First-principles data

Compound; Symmetry; System; Method; Remark; Result
theta-alumina; -; vacancy–Hf complex (V_Al–Hf_Al), charge +1, spin 3/2, on the Al site with 4 O at a mean 1.77 Å and the Al site with 4 O at a mean 1.77 Å, about Cs symmetry, nucleus: O with 3 Al at 1.76 to 1.89 Å, 2.46 Å from the atom with the most spin, mean of 2 alike; r2SCAN on HSE06 geometries; the ground state is unsure; "quadrupole coupling eQVzz/h of ¹⁷O 1.32 MHz; net spin on the atom (in its Voronoi cell) 0.123 electrons"
rutile tin dioxide; -; Sn-site Pd, charge +1, spin 1/2, about C2v symmetry, nucleus: O with 1 Pd at 1.95 Å and 2 Sn at 2.10 Å, 3.9 Å from the atom with the most spin; PBEsol on HSE06 geometries; the sign means little, as η is near 1; quadrupole coupling eQVzz/h of ¹⁷O 5.63 MHz
monoclinic HfO2; P21/c; C on O's site next to Sc on Hf's site, charge 0, spin 1/2, on the O site with 3 Hf at a mean 2.08 Å, about C1 symmetry, nucleus: O with 4 Hf at 2.11 to 2.27 Å, 2.55 Å from the atom with the most spin; PBEsol on HSE06 geometries; the sign means little, as η is near 1; quadrupole coupling eQVzz/h of ¹⁷O -1.00 MHz
wurtzite zinc oxide; -; Li–Cu complex (Li_Zn–Cu_Zn), charge -1, spin 1/2, about Cs symmetry, nucleus: O with 3 Zn at 1.95 to 1.96 Å and 1 Cu at 2.00 Å, 2.0 Å from the atom with the most spin; PBEsol on HSE06 geometries; the sign means little, as η is near 1; quadrupole coupling eQVzz/h of ¹⁷O -1.20 MHz